compound & system & theory & remark & NQCC C_Q for ¹⁷O [MHz] \\
\hline
low-density a-InGaZnO$_4$ model with ρ = 4.75 g·cm⁻³ & O atom (bonded to 1 In and 2 Ga; 3.19 Å from the defect) at an O vacancy holding one H (charge +1; as H on metal; the missing O was bonded to 1 Ga and 3 Zn; nearest metals Ga at 1.7 Å, Zn at 2.0 Å, Zn at 2.3 Å, Zn at 2.6 Å and Ga at 3.8 Å) & HSE06 on r²SCAN geometries & such values missed their lab check; a learned potential made the glass & 4.35 \\